Computed values

Calculations on Cs2Li4AsSb [Pmm2] with WC (remark: doubtful) yield a hole mass (harmonic mean over directions) of 0.363 m_e.